A (001)-oriented surface of LiBa2Pt2 intermetallic (C2/c) was studied in r²SCAN, where its γ_surf equals 0.6 J/m².
A (111)-oriented surface of FeBe3 intermetallic (Pm-3m) (non-spin-polarized) was studied in PBE, where its γ_surf equals 2.0 J/m².
Within r²SCAN, a (11-1)-oriented surface of LaCuC (lanthanum copper carbide) (C2/m) is found to have a γ_surf of 1.0 J/m².
A (211)-oriented surface of Ba2PdAg intermetallic (Fm-3m) was studied in r²SCAN, where its γ_surf equals 0.5 J/m².
The (111) surface of Co3Si (Pm-3m) was studied in PBE, where its γ_surf equals 1.8 J/m².
Within r²SCAN, a (10-10)-oriented surface of Zr5Ir3B (zirconium iridium boride) (P6_3/mcm) is found to have a γ_surf of 2.1 J/m².
Within r²SCAN, a (105)-oriented surface of AcRh2Si2 (actinium rhodium silicide) (I4/mmm) is found to have a γ_surf of 1.3 J/m².
A (001)-oriented surface of ScVGe (scandium vanadium germanide) (I4/mmm) was studied in r²SCAN, where its γ_surf equals 1.0 J/m².
Within PBE, a (01-15)-oriented surface of NbRh4 intermetallic (R-3m) is found to have a γ_surf of 1.8 J/m².
A (0001)-oriented surface of Cs2Ni3Sn5 intermetallic (R-3m) (non-spin-polarized) was studied in PBE, where its γ_surf equals 0.1 J/m².
Within PBE, the (111) surface of Ba2PdPt (Fm-3m) is found to have a γ_surf of 0.5 J/m².
A (31-2)-oriented surface of Pr2FeCoSi6 (praseodymium iron cobalt silicide) (Cm) (non-spin-polarized) was studied in r²SCAN, where its γ_surf equals 1.4 J/m².